amorphous InGaZnO4 (cooled at 270 K/ps), Zn atom (bonded to 5 O; 3.84 Å from the defect) at an O vacancy holding one H (charge -1; as H on metal; the missing O was bonded to 2 In and 2 Zn; nearest metals Zn at 1.7 Å, Zn at 1.9 Å, In at 2.7 Å, In at 2.7 Å and Ga at 3.2 Å); HSE06 on r²SCAN geometries (remark: such values missed their lab check; a learned potential made the glass; metals trap two of the electrons, and in HSE06 such forms are almost never as stable as charge +1; includes a lasting rearrangement of the glass); nuclear quadrupole coupling constant C_Q of ⁶⁷Zn: 18.9 MHz